The tin-calcium pair (Sn_Hf–Ca_Hf) in monoclinic HfO2 (No. 14) (charge -1, spin 1/2, about C1 symmetry, nucleus: O with 3 Hf at 2.05 to 2.13 Å, 4.93 Å from the atom with the most spin) was studied in PBEsol on HSE06 geometries (remark: this charge is never the stable one), where its Fermi contact hyperfine coupling a_iso of ¹⁷O equals -2.03 MHz, its axial component of the ¹⁷O hyperfine tensor, (A∥ − A_iso)/2 equals -4.33 MHz and its net spin within the atom's Voronoi cell equals 0.026 electrons. Within DD-PBE0 on HSE06 geometries, cobalt replacing aluminum in alpha-Al2O3 (charge -2, spin 1, about C3 symmetry, nucleus: O with 3 Al at 1.78 to 1.90 Å and 1 Co at 2.18 Å, 2.18 Å from the atom with the most spin, mean of 3 alike) is found to have a Fermi contact hyperfine coupling a_iso of ¹⁷O of -17.8 MHz, an axial component of the ¹⁷O hyperfine tensor, (A∥ − A_iso)/2 of -2.83 MHz, a ¹⁷O quadrupole coupling constant of 2.68 MHz and a net spin within the atom's Voronoi cell of 0.023 electrons.